{"compound": "Sr3Ni4In4", "space_group": "No. 217", "system": "(321) surface plane, nonmagnetic calculation", "method": "PBEsol", "surface formation energy [J/m^2]": 0.98}